LAK with a full core hole on r²SCAN geometries predicts that the mean spectrum of 32 random O atoms in low-density a-InGaZnO4 (ρ = 4.75 g/cm³) (non-defective, convolved with a 1 eV broadening function, energies calibrated using the peak observed for ZnO) (remark: not checked against measurements; a learned potential made the glass) has an O K-edge XANES peak cross-section (only peak) of 0.91 Mb.